As4NaScZn4 (space group P2/m, no. 10); PBEsol (remark: doubtful); G_H: 34.88 GPa; VRH-averaged elastic modulus E: 88.99 GPa; isotropic Poisson ratio (VRH): 0.275; v_L (polycrystal): 4.534 km/s; aggregate shear-wave velocity V_S: 2.524 km/s; Debye temperature Θ_D from the average sound velocity: 313.2 K
ordered Cd0.5Zn0.5Se (space group I-42d, no. 122); r2SCAN; G_H: 21.81 GPa; VRH-averaged elastic modulus E: 58.21 GPa; elastic constant C11: 77.31 GPa; elastic constant C12: 50.26 GPa; elastic constant C13: 49.73 GPa
MoO8TiV2 (space group Cm, no. 8); MACE-MPA-0 (machine-learned potential); G_H: 45.06 GPa; VRH-averaged elastic modulus E: 122.1 GPa
Al3As2P (space group Imm2, no. 44); PET-OMAD-S (machine-learned potential); G_H: 37.44 GPa; VRH-averaged elastic modulus E: 95.76 GPa; isotropic Poisson ratio (VRH): 0.279; empirically predicted hardness H_V: 5.654 GPa; v_L (polycrystal): 6.091 km/s; aggregate shear-wave velocity V_S: 3.374 km/s